amorphous In-Zn-O with In:Zn = 2:1, Zn atom (bonded to 4 O; 3.44 Å from the defect) at an O vacancy (charge 0; the missing O was bonded to 3 In and 1 Zn; nearest metals In at 1.7 Å, In at 2.2 Å, Zn at 2.3 Å, In at 2.7 Å and Zn at 3.4 Å)
functional: r2SCAN
remark: not checked against measurements; a learned potential made the glass; it may ionize in a larger cell; with the core hole its sign may differ
initial-state Zn 1s binding-energy shift (relative to its element's mean in the defect-free film): -0.19 eV
initial-state Zn 1s binding-energy shift (relative to the same atom without the defect): 0.00 eV